{"compound": "Sc4InGaAl2O12", "space_group": "R3", "method": "r2SCAN", "remark": "doubtful: it includes the strain energy of another functional's geometry", "mixing enthalpy with respect to R3 Sc2InAlO6 and R3 Sc2GaAlO6 [meV per atom]": -8.597}